At the PBEsol level, Nb-site Ta impurity at the screw dislocation (b = 1/2⟨111⟩) in niobium (Nb) [Im-3m] (b = 1/2⟨111⟩, line direction ⟨111⟩, defect spacing of 8.5 Å along the line) (remark: the same calculation in r2SCAN missed its lab check in other metals; only the best place tried, as it's hardly bound or is repelled) shows a binding energy to the dislocation (positive if they attract) of 0.00 eV.

According to HSE06, N on O's site in amorphous In-Ga-Zn oxide (In:Ga:Zn = 1:1:2) (at an O site originally bonded to Zn at 1.98 Å, In at 2.11 Å, Zn at 2.13 Å, In at 2.21 Å) (remark: a learned potential made the glass; not checked against measurements, and a related check on crystals missed; the RPA puts such levels lower in energy; one site in one model) has a transition level below conduction band (+1/-1) of 0.86 eV.

According to HSE06-D3(BJ)//r2SCAN+rVV10, an inhibitor layer of iodoethane (bound by EtI + H* → C2H5* + HI) on a-Al2O3 with a surface OH coverage of 7.2 per nm² (cell footprint 1.11 nm²) (remark: r2SCAN+rVV10 missed its lab check on layers' densities and losses; one patch of a glass that a learned potential made; the slab has a lower form) has a reaction energy per added molecule (from 0 to 0.9 per nm²) of 0.22 eV, a reaction energy per added molecule (from 0.9 to 1.8 per nm²) of 0.33 eV, a reaction energy per added molecule (from 1.8 to 2.7 per nm²) of 0.26 eV and a reaction energy per added molecule (from 2.7 to 3.6 per nm²) of 0.32 eV.

According to PBEsol ΔSCF on r2SCAN+rVV10 geometries, an O atom (in C5H13O2Si; bonded to C and Si; accepting an H bond from O; one of 2 alike) of the adsorbed product of the step O-H* + Si(nPr)(OMe)3 → O-Si(nPr)(OMe)2* + MeOH on α-cristobalite SiO2(101) with 4.9 single silanols per nm² (coverage 0.61 per nm²) (remark: not checked against measurements; the product may have lower forms) has a core-level O 1s binding-energy shift (relative to O bonded to C and Si in gaseous Si(nPr)(OMe)3) of 0.45 eV.

According to r2SCAN+rVV10, Sr-Ti co-doped wurtzite AlN with 8.33% Sr and 8.33% Ti on the cation sites (zero stress, single Al40Sr4Ti4N48 SQS, monodomain state) (remark: not checked against measurements) has an elastic constant C11 of 323 GPa, an elastic constant C12 of 136 GPa, an elastic constant C13 of 113 GPa, an elastic constant C33 of 301 GPa and an elastic constant C44 of 97 GPa.

At the LAK ΔSCF on r2SCAN geometries level, a Zn atom (neighbours O at 1.90, 1.92, 1.95 and 2.12 Å; nearest metal Zn at 2.82 Å; 2.53 Å from the defect) at interstitial H (charge +1; as a hydroxyl; nearest metals Zn at 2.4 Å, Zn at 2.5 Å, In at 2.6 Å, Ga at 2.9 Å and In at 3.0 Å) in melt-quenched amorphous InGaZnO4 (quench rate 3 K/ps) (remark: not checked against measurements; a learned potential made the glass; includes a lasting rearrangement of the glass; without the cell's charged background, about 0.2 eV higher per unit of positive charge) shows a core-level Zn 2p binding-energy shift (relative to its element's mean in the defect-free film) of 0.25 eV.

At the PBEsol + Boltzmann transport level, Rh2CaGe2 [I4/mmm] (remark: the same calculation in r2SCAN missed its lab check) shows a phonon-limited resistivity at 295 K (along a) of 17.2 μΩ cm, a phonon-limited resistivity at 295 K (along c) of 8.76 μΩ cm and a phonon-limited resistivity at 295 K (averaged over directions) of 13.0 μΩ cm.

At the HSE06 ΔSCF on r2SCAN geometries level, an In atom (neighbours O at 2.04, 2.04, 2.18, 2.18 and 2.29 Å; nearest metal Zn at 2.92 Å; 2.57 Å from the defect) at interstitial H (charge +1; as a hydroxyl; nearest metals In at 2.6 Å, Ga at 2.6 Å, In at 2.7 Å, Ga at 2.8 Å and In at 2.8 Å) in amorphous In-Ga-Zn oxide (In:Ga:Zn = 2:1:1) (remark: not checked against measurements; a learned potential made the glass; without the cell's charged background, about 0.2 eV higher per unit of positive charge) shows a core-level In 3d binding-energy shift (relative to its element's mean in the defect-free film) of 0.53 eV.

According to r2SCAN+rVV10, one Kr atom in borophosphosilicate glass with three B and two P to 14 Si (modelled as Si28B6P4O75) (at one cell's bottleneck, in a ring of 5 Si, 2 B and 7 O atoms, centred 2.01 Å from the nearest atom of the undisturbed glass, closest contact Kr to O 2.63 Å) (remark: not checked against measurements; the glass is a bond-switching model; bonds of the glass change; counted from a lower form of the glass) has a barrier to permeation (highest point of the easiest path through the glass, relative to the free gas) of 2.20 eV, a barrier to diffusion (highest point of the easiest path through the glass, relative to the lowest site) of 2.42 eV and a zero-point correction to the barrier to permeation of 0.02 eV.

At the HSE06 on r2SCAN geometries level, an O vacancy (charge +1; the missing O was bonded to 1 In and 3 Zn; nearest metals Zn at 1.9 Å, Zn at 2.5 Å, In at 2.5 Å, Zn at 2.7 Å and Zn at 3.0 Å) in amorphous In-Zn oxide (In:Zn = 1:2) (remark: not checked against measurements; a learned potential made the glass; this form is never the stable one in HSE06) shows a standard deviation of the whole ESR pattern from In, Ga and H hyperfine splittings of 202.5 mT, a standard deviation of the whole ESR pattern from In, Ga and H hyperfine splittings (without the nucleus that adds most) of 4.1 mT and a participation ratio of the spin (as a share of a cell of about 160 atoms) of 0.051.

According to optB88-vdW on rev-vdW-DF2 geometries, an ordered monolayer of the phosphonic acid C6H2F5O3P (R-PO(OH)2 → RPO3H* + ½ H2, R = pentafluorophenyl) on pristine (111) facet of Cu (remark: this kind of calculation missed its lab check) has a packing density with the lowest energy per molecule (out of 2.6, 3.04 and 3.64) of 3.64 molecules/nm².

According to HSE06 on r2SCAN geometries, an O atom (bonded to 4 Zn; 3.73 Å from the defect) at interstitial H (charge -1; as H on metal; nearest metals Zn at 1.7 Å, Zn at 1.7 Å, Zn at 2.5 Å, Zn at 2.7 Å and Zn at 2.8 Å) in In-Zn-O in the amorphous phase (In:Zn at. ratio 1:3) (remark: such values missed their lab check; a learned potential made the glass; usually not the lowest form at this charge) has a quadrupole coupling C_Q of ¹⁷O of 1.54 MHz.